Computed values

[r2SCAN] beta-potassium tetrahydroborate: mean net atomic charge of K from Bader analysis = 0.86 e, mean net atomic charge of B from Bader analysis = 1.80 e, mean net atomic charge of H from Bader analysis = -0.67 e
[r2SCAN] monoclinic SrCa8Ir2 (#12): mean net atomic charge of Sr from Bader analysis = 0.66 e, mean net atomic charge of Ca from Bader analysis = 0.82 e, mean net atomic charge of Ir from Bader analysis = -3.33 e